* La2O2Se (P-3m1), (10-10) plane strained biaxially by +1%: PBEsol lowest zone-center optical phonon frequency (negative if imaginary) 101.7 cm⁻¹, ε∞ (isotropic average) 5.736, orientationally averaged refractive index in the long-wavelength limit 2.395
* TaWCo6 (P-6m2), +2% biaxial strain in the (10-10) plane: PBE lattice parameter c 4.207 Å, crystallographic density Dx 12.35 g/cc, average nearest-neighbour interatomic distance 2.485 Å, shortest Ta nearest-neighbour distance 2.549 Å, distance from tantalum to the furthest atom in its first coordination sphere 2.621 Å, out-of-plane strain normal to (10-10) -1.402 %
* CdSc2SnO6 (P-6m2), under 9 GPa pressure: LDA mean atomic volume 12.0 Å^3/atom
* HfMo (P-6m2): LAK (remark: doubtful) ⟨vF⟩ 3.131 10⁵ m/s